With LDA, we obtain for Vac<sub>S</sub><sup>×</sup> (site 8 of 8) in ordered Mg<sub>0.125</sub>Hg<sub>0.25</sub>Zn<sub>0.625</sub>S (space group P3m1, trigonal) (48 atoms per supercell, pure elements as reference) (remark: doubtful: it includes the strain energy of another functional's geometry) a formation energy E<sub>f</sub> of 4.23 eV.

Calculations on the (110) surface of Ti7Nb3 (space group C2/m) (13.0 Å film) with PET-OMat-S (machine-learned potential) yield a surface formation energy of 1.75 J m-2.

Calculations on Ni<sub>4</sub>AuAl<sub>3</sub> (space group P4/mmm, tetragonal) with HSE yield a N(E) within ~0.4 eV of E<sub>F</sub> of 0.365 states/eV per atom.

Calculations on IrPdGe (space group P4/nmm) with MACE-MPA-0 (machine-learned potential) yield an enthalpy of formation of -0.26 eV atom⁻¹.

Calculations on a (001)-oriented surface of Fe<sub>4</sub>Al<sub>3</sub> (space group I4/mmm, tetragonal) (9.8 Å thick layer) with LDA yield an electron work function of 3.77 eV.

With GGA-PBEsol, we obtain for a (100)-oriented surface of Ga<sub>3</sub>AlBAs<sub>5</sub> (space group Imm2, orthorhombic) (7.7 Å thick layer) a surface formation energy of 0.70 J m-2.

Calculations on Vac<sub>O</sub><sup>×</sup> (site 1 of 4) in CaNbSi<sub>2</sub>O<sub>7</sub> (space group C2, monoclinic) (periodic cell with 33 atoms) with r²SCAN yield an average outward breathing displacement of the defect's nearest neighbours of -0.241 Å and a displacement d<sub>max</sub> of the most displaced host atom of 0.266 Å.

With mBEEF, we obtain for the (110) surface of Tl5Br4I (space group C2/m) (8.9 Å film) (remark: doubtful: it includes the strain energy of another functional's geometry) a surface formation energy of 0.17 J m-2.

With MACE-MPA-0 (machine-learned potential), we obtain for CsRhSeS (space group R3m, rhombohedral) a volume per atom of 24.7 Å3/atom.

Calculations on TiNbCAs (space group P-6m2, hexagonal) with GGA-PBEsol yield an enthalpy of formation of -0.89 eV atom⁻¹.

Calculations on H<sub>i</sub><sup>×</sup> in I (space group P2/c, monoclinic) (periodic cell with 32 atoms) with rVV10 yield a net magnetic moment of the simulation cell (spin only) of 1 μB and a largest local spin magnetic moment μ<sub>spin</sub> of 0.203 μB.

Calculations on a freestanding sheet of MnNiS<sub>4</sub> with GGA-PBEsol yield an electron work function of 5.76 eV.

Calculations on Ir<sub>Al</sub> in PdAl (space group P2<sub>1</sub>3, cubic) (on 1 of 16 sublattice sites) with LDA yield a N(E) within ~0.4 eV of E<sub>F</sub> of 0.378 states/eV per atom.

With r2SCAN+SOC, we obtain for Vac<sub>B</sub><sup>×</sup> in Y<sub>2</sub>Pd<sub>6</sub>B (space group Fm-3m, cubic) (periodic cell with 36 atoms) a N(E) within ~0.4 eV of E<sub>F</sub> of 0.270 states/eV per atom.

Calculations on CaZrSiGeO7 (space group P1) with HSE yield a calculated electronic band gap of 6.41 eV.

Calculations on SrPdTe (space group P6<sub>3</sub>/mmc, hexagonal) with r²SCAN yield an a of 4.648 Å and a lattice constant c of 8.526 Å.

Calculations on Zn<sub>Li</sub> in LiLuC<sub>2</sub>O<sub>6</sub> (space group R-3, rhombohedral) (on 1 of 4 sublattice sites) with vdW-DF-C09 (remark: doubtful) yield a net magnetic moment of the simulation cell (spin only) of 0.358 μB and a largest local spin magnetic moment μ<sub>spin</sub> of 0.032 μB.

Calculations on PbCO2Cl (space group C2/m) with HSE yield a shortest interatomic distance d<sub>min</sub> of 1.248 Å.

Calculations on LiSc4AgZn2 (space group C2/m) with MACE-MPA-0 (machine-learned potential) yield a volume per atom of 19.5 Å3/atom.

Calculations on MgNiSi (space group P4/nmm) with r2SCAN+rVV10 yield a N(E) within ~0.2 eV of E<sub>F</sub> of 0.495 states/eV per atom.

Calculations on Vac<sub>U</sub><sup>×</sup> in UPdCu<sub>4</sub> (space group F-43m, cubic) (periodic cell with 24 atoms) with GGA-PBEsol (remark: doubtful: the moment doesn't fit the electron count, so bands are partly filled on this k-mesh) yield a net magnetic moment of the simulation cell (spin only) of 4.519 μB and a largest local spin magnetic moment μ<sub>spin</sub> of 1.284 μB.

Calculations on Vac<sub>Zr</sub><sup>×</sup> (site 1 of 4) in Zr<sub>2</sub>B (space group R3m, rhombohedral) (supercell size: 24 atoms, chemical potential limit: Zr-rich) with GGA-PBEsol yield a formation energy E<sub>f</sub> of 4.01 eV.

With TASK, we obtain for MgCeSn<sub>2</sub> (space group I-42m, tetragonal) a net magnetic moment μ of 0.24 Bohr magnetons per atom.

Calculations on Hf<sub>Sc</sub><sup>×</sup> in ScHf<sub>2</sub>ZrN<sub>4</sub> (space group P2/m, monoclinic) (periodic cell with 32 atoms) with r²SCAN yield a N(E) within ~0.4 eV of E<sub>F</sub> of 0.284 states/eV per atom.

Calculations on Br<sub>Ge</sub><sup>×</sup> in Cs<sub>2</sub>GeBr<sub>6</sub> (space group Fm-3m, cubic) (periodic cell with 36 atoms) with BEEF-vdW yield a calculated energy of the lowest unoccupied state relative to the highest occupied state of 0.333 eV.

Calculations on Pb substituting for Al (site 2 of 4) in Ga2Al4AsSb5 (space group P3m1) (1 in 16) with r²SCAN yield a substitution energy of 1.46 eV.

Calculations on a (010)-oriented surface of Cs<sub>2</sub>BaCd<sub>2</sub>O<sub>4</sub> (space group C2/m, monoclinic) (7.9 Å thick layer) with GGA-PBEsol yield an E<sub>vac</sub> − E<sub>CBM</sub> of 1.93 eV.

Calculations on Sr<sub>Lu</sub> in LuIr<sub>3</sub>B<sub>2</sub> (space group P6/mmm, hexagonal) (on 1 of 6 sublattice sites) with HSE12 yield a N(E) within ~0.4 eV of E<sub>F</sub> of 0.093 states/eV per atom.

With GGA-PBEsol, we obtain for H<sub>i</sub><sup>×</sup> in KLuO<sub>2</sub> (space group P6<sub>3</sub>/mmc, hexagonal) (periodic cell with 32 atoms) a displacement d<sub>max</sub> of the most displaced host atom of 0.177 Å.

Calculations on Vac<sub>Sc</sub><sup>×</sup> (next to 5 Bi and 1 Te) in Sc<sub>5</sub>Bi<sub>4</sub>Te (space group I4/m, tetragonal) (30 atoms per supercell, pure elements as reference) with GGA-PBEsol yield a formation energy E<sub>f</sub> of 2.10 eV.

Calculations on I<sub>S</sub> (site 2 of 2) in SiS<sub>2</sub> (space group P2<sub>1</sub>/c, monoclinic) (on 1 of 24 sublattice sites) with RS-DDH yield a calculated energy of the lowest unoccupied state relative to the highest occupied state of 2.174 eV, a net magnetic moment of the simulation cell (spin only) of 1 μB and a largest local spin magnetic moment μ<sub>spin</sub> of 0.246 μB.

Calculations on Sb<sub>Si</sub> (4-fold site) in Ca<sub>2</sub>MgCu<sub>4</sub>Si<sub>3</sub> (space group P-4m2, tetragonal) (on 1 of 12 sublattice sites) with r²SCAN yield an a of 4.093 Å, a lattice constant c of 10.21 Å, an avg. dopant–NN distance (4 neighbors) of 2.668 Å and a change in average atomic volume of 1.757 %.